First-principles data

BeGeN2 (Pca21) by DFT (r2SCAN) → enthalpy of formation -0.66 eV per atom
Cs2PdC2 (P-3m1) by DFT (r2SCAN) → enthalpy of formation -0.05 eV per atom
α-Y2TiO5 by DFT (PBEsol) → V/N 13.2 Å³ per atom
Nd2Mn4Ir13 (R3m) by DFT (r2SCAN) → enthalpy of formation -0.36 eV per atom
huttonite (thorium orthosilicate), put: donor, on: cation, density: saturated, kelvin: 500, level: hse06-edges by py-sc-fermi, on r2SCAN's energies with HSE06's band edges → log10 of the free electron concentration in cm⁻³ at 500 K 4.6, common logarithm of the dissolved donor density ND in atoms per cubic centimetre 18.5, depth of EF below the CBM at 500 K 1.65 eV
Be2GeSiP4 (I-4) by DD-RSH-CAM with spin-orbit coupling → computed energy band gap 1.65 eV
Ta5Mo11 (Pm) by DFT (r2SCAN) → magnetic moment per atom 0.00 μ_B/atom
CaMgGeO4 olivine by DFT (r2SCAN) → ρ 3.73 g/cc, energy relative to competing phases 0 meV per atom, cohesion energy 5.40 eV per atom